At the PBEsol level, Na₂MgSe₂ in Ibam shows a computed electronic band gap of 2.08 eV.